First-principles data

The reaction B-O + HCl → B-Cl + H-O of one molecule with one B-O bond in B- and P-doped silica glass with B:P:Si = 3:2:14 (simulated as Si28B6P4O75) (at one 1.37 Å bond picked for a low transition state, with the attacked B bonded to 3 O, and the leaving O to 1 B and 1 Si at an angle of 118° to the bond, at the transition state) was studied in r2SCAN+rVV10 (remark: the glass is a bond-switching model; the attacked bond doesn't fully break), where its Bader charge on the attacked B atom equals 2.35 e, its atoms-in-molecules (AIM) net charge of the leaving oxygen equals -1.54 e, its net Bader charge on the reacting molecule's Cl equals -0.63 e and its Bader charge q(H) of the transferred atom equals 0.61 e. Within r2SCAN+rVV10, the reaction B-C + HF → B-F + H-C of one molecule with one B-C bond in a-SiBCN (8 at.% H, Si28B24N54C8H10 supercell) (at one 1.78 Å bond picked as typical, with the attacked B bonded to 3 N and 1 C, and the leaving C to 3 B and 1 Si at angles of 81°, 94° and 122° to the bond, in the product) (remark: the glass is a bond-switching model; the molecule splits at another bond first) is found to have a Bader charge on the attacked B atom of 2.28 e, an atoms-in-molecules (AIM) net charge of the leaving carbon of -2.08 e, a net Bader charge on the reacting molecule's F of -0.86 e and a Bader charge q(H) of the transferred atom of 0.05 e.